Simulation summary

Q: What does SevenNet-0 (machine-learned potential) give for ZnAsS (010) (space group Pnma) (5.5 Å thick layer)?
A: The surface energy per unit area is 0.29 J/m2.

Q: What does PBE+D3(BJ) give for the (10-10) surface of wurtzite GaAs (space group P63mc) (6.9 Å film) (remark: doubtful: it includes the strain energy of another functional's geometry)?
A: The surface energy per unit area is 0.69 J/m2.
Measurements on GaAs (zinc-blende, F-43m) find a surface energy of 0.86 J/m² ((110) face).

Task: estimate the PBE result for corundum-type In₂O₃ (0001) (4.8 Å thick layer) (remark: doubtful: it includes the strain energy of another functional's geometry).
Answer: surface energy per unit area 1.14 J/m2

Task: estimate the LDA result for the (110) facet of molybdenum boride MoB₄ (space group Immm) (5.1 Å thick layer) (remark: doubtful: it includes the strain energy of another functional's geometry).
Answer: surface energy per unit area 2.39 J/m2

Task: estimate the PET-OMAD-S (machine-learned potential) result for ordered Sc₀.₆Al₀.₄N (100) (space group C2/m) (4.4 Å thick layer).
Answer: surface energy per unit area 3.25 J/m2

Q: What does PET-OMAD-S (machine-learned potential) give for the (0001) facet of niobium telluride Nb₃Te₄ (space group P6₃/m) (5.5 Å thick layer)?
A: The surface energy per unit area is 0.84 J/m2.

Q: What does PBE+D4 give for ordered Ga₀.₅Al₀.₅N (112̄0) (space group P3m1) (6.3 Å thick layer) (remark: doubtful: it includes the strain energy of another functional's geometry)?
A: The surface energy per unit area is 2.40 J/m2.

Q: What does LDA give for gamma-CuTi-type AgTi (100) (7.2 Å thick layer) (remark: doubtful: it includes the strain energy of another functional's geometry)?
A: The surface energy per unit area is 2.04 J/m2.

Task: estimate the r2SCAN result for the (110) surface of rock-salt ScN (space group Fm-3m) (6.4 Å film) (remark: doubtful: it includes the strain energy of another functional's geometry).
Answer: surface energy per unit area 2.77 J/m2

Task: estimate the PET-OMat-S+D3(BJ) (machine-learned potential) result for the (100) surface of CdHgTe2 (space group Pmn21) (6.9 Å film).
Answer: surface energy per unit area 0.29 J/m2

Q: What does PBE give for ordered PdSi₀.₅Ge₀.₅ (010) (space group Pmc2₁) (18.5 Å thick layer) (remark: doubtful: it includes the strain energy of another functional's geometry)?
A: The surface energy per unit area is 1.39 J/m2.

Task: estimate the PET-OMat-S (machine-learned potential) result for ordered PbS₀.₅Se₀.₅ (100) (space group P4/nmm) (4.2 Å thick layer).
Answer: surface energy per unit area 0.17 J/m2